Calculations on La2IrFeO6 (P21/c) with PBE+U yield a unit-cell edge length a of 5.575 Å, a b lattice parameter of 5.751 Å, a unit cell dimension c of 9.679 Å and a β angle of the conventional unit cell of 124.9 deg.

Calculations on ordered AlP0.5As0.5 (Ima2) with GFN1-xTB (tight binding) yield a V/N of 21.4 Å³/atom.

Calculations on Mg5Co9P7 (P-6) with RPBE (remark: doubtful: it includes the strain energy of another functional's geometry) yield an enthalpy of formation of -0.50 eV per atom.

Calculations on B2NP (Pmm2) with PBE+D3(BJ) yield a V/N of 11.9 Å³/atom.

With PET-OMAD-S (machine-learned potential), we obtain for TiAgSi2 (P4/nmm) a stiffness matrix element C44 of 75.43 GPa.

Calculations on ZnSiO3 (C2/m) (-1.6% biaxial strain in the (010) plane) with rigid-ion Morse (force field) (remark: doubtful: it relaxed to a cell whose proportions differ from the given one's by over 8%) yield an energy difference ΔE with respect to the unstrained lattice of 3.293 meV/atom and an average in-plane normal stress (+ tensile, − compressive) of -2.938 GPa.

Calculations on MnRuO3 (R3c) (+2% biaxial strain in the (0001) plane) with DFT (PBE) yield a strain component in the direction normal to (0001) of -2.529 %.

Calculations on FeRhPtAl (Pmmm) with DFT (PBEsol) yield a V/N of 13.5 Å³/atom.

Calculations on Cd5HgS3Se3 (Cm) with HSE06@PBE yield a calculated minimum direct band gap of 1.370 eV.

Calculations on Sn4S3Se5 (P3m1) with DFT-LDA (remark: doubtful) yield a near-Fermi-level density of states (DOS, window half-width ≈ 0.4 eV) of 0.409 states/eV per atom.

Calculations on CoPd3Ge2Si2 (Pm) (at 9 GPa) with DFT-LDA yield a near-Fermi-level density of states (DOS, window half-width ≈ 0.2 eV) of 0.273 states/eV per atom.

With MACE-MPA-0 (machine-learned potential), we obtain for TiSn3O8 (Pmmm) a V/N of 10.7 Å³/atom.